DFT results

SrCu2O2 (I41/amd) by DFT-r2SCAN → maximum eigenvalue of the hole effective-mass tensor 5.21 m_e, energy separation between the highest and second-highest valence bands at the VBM k-point 0.00 eV, smallest direct gap between the first and second conduction bands near the band edge 0.00 eV, smallest separation ΔE_min to the next band for near-edge hole states 0.00 eV